Calculated properties

With PBE+D3(BJ), we obtain for InGaS2 [Pm] (remark: without LO-TO splitting) a highest-frequency Γ mode without LO–TO splitting of 339 cm⁻¹.